* Sn2PtSe6 (R-3), sheet, 1 layer: rev-vdW-DF2 CBM depth below vacuum 4.88 eV
* zirconium tungsten carbide Zr2W2C3 (R-3m), (11-20) slab, 7.8 Å thick film: r²SCAN (remark: doubtful: the cells may differ in a second way, such as a distortion that only some of them made, so their differences needn't come from the stated change) work function Φ 3.37 eV
* Mg3Y3Ag2Zn (P31m), neutral Mg-on-Ag antisite, 27-atom cell, from the pure elements: HSE (remark: doubtful: it includes the strain energy of another functional's geometry) energy of formation 0.86 eV
* intermetallic Pt2CuZn (I4/mmm), neutral Pt-on-Cu antisite, calculated in a cell of 32 atoms: r²SCAN near-Fermi-level density of states (DOS, window half-width ≈ 0.4 eV) 0.445 states/eV per atom
* ordered AlP0.25As0.375Sb0.375 (Cm): r²SCAN lattice parameter a 26.91 Å, b 4.110 Å, c 7.122 Å
* Ca3MgIn4 (P4/mmm): r2SCAN+D3(BJ) volume per atom 26.2 Å3/atom
* intermetallic CuNi3Al6 (Amm2): HSE E_f -0.46 eV per atom
* (101) intermetallic TaCo8 surface (I4/mmm), 9.6 Å thick film: HSEsol near-Fermi-level density of states (DOS, window half-width ≈ 0.2 eV) 0.217 states/eV per atom, DOS spin polarization near EF -3.18 %, largest single-site spin moment (m_max) 2.167 Bohr magnetons
* hafnium zirconium antimonide Hf2Zr3Sb3 (P6_3/mcm): r2SCAN+SOC near-Fermi-level density of states (DOS, window half-width ≈ 0.4 eV) 0.777 states/eV per atom
* ordered PtI0.75Br2.25 (P1): GGA-PBEsol formation energy referenced to the C2/c phases of PtI3 and PtBr3 -8.855 meV atom⁻¹
* intermetallic Ti3Fe2Pd (P4/mmm): MACE-MPA-0 (machine-learned potential) shear modulus (VRH average) 48.14 GPa, polycrystalline Young's modulus (Hill) 130.2 GPa, C11 225.0 GPa, C12 101.5 GPa, C13 129.9 GPa, C33 157.8 GPa
* SrCa5O6 (C2/m): vdW-DF-cx (remark: doubtful: it includes the strain energy of another functional's geometry) E_f -3.26 eV per atom